With MACE-MPA-0 (machine-learned potential), we obtain for trigonal ZrCo2P2 (P-3m1) an elastic constant C44 of 97.50 GPa, a Poisson's ratio (Hill average) of 0.289, a longitudinal speed of sound in a polycrystal of 6.266 km/s, a transverse speed of sound in a polycrystal of 3.412 km/s and an elastic Debye temperature of 469.0 K.
Calculations on ScPt5As (P4/mmm) with MACE-MPA-0 (machine-learned potential) yield an elastic constant C44 of 64.90 GPa, a Poisson's ratio (Hill average) of 0.348, a longitudinal speed of sound in a polycrystal of 4.205 km/s, a transverse speed of sound in a polycrystal of 2.031 km/s and an elastic Debye temperature of 266.9 K.
Calculations on tetragonal TaNb7 (I4/mmm) with PET-MAD-S 1.6 (machine-learned potential) yield an elastic constant C44 of 9.18 GPa, a Poisson's ratio (Hill average) of 0.441, a longitudinal speed of sound in a polycrystal of 3.654 km/s, a transverse speed of sound in a polycrystal of 1.190 km/s and an elastic Debye temperature of 153.3 K.
Calculations on cubic NiAlPb (F-43m) with DFT (PBEsol) yield an elastic constant C44 of 33.23 GPa, a Poisson's ratio (Hill average) of 0.321, a longitudinal speed of sound in a polycrystal of 3.979 km/s, a transverse speed of sound in a polycrystal of 2.042 km/s and an elastic Debye temperature of 258.8 K.